Simulation summary

Task: estimate the B3LYP-D4/C-PCM result for the second intermediate in the aqueous cleavage of the B-N bond of B(NH2)2-NHB(NH2)2 (a cluster model of boron nitride) by OH⁻ (3 further explicit waters, etchant at 1 mol/L, associative path; at this point: adduct).
Answer: B-N distance (bond to the leaving group) 1.665 Å, B-O distance (new bond) 1.479 Å and angle between the new bond and the bond to the leaving group 106 degrees

Task: estimate the HSE06 ΔSCF result for the mean line of the regular O atoms inside the amorphous HfO2 in a stack of HfO2/SiO2 on Si0.5Ge0.5(001) strained to Si (remark: one small model of the interface; the alloy is an ordered stand-in; includes this model's interface dipole).
Answer: core-level O 1s binding-energy shift (relative to the mean line inside the amorphous SiO2 on the channel's upper face) -1.42 eV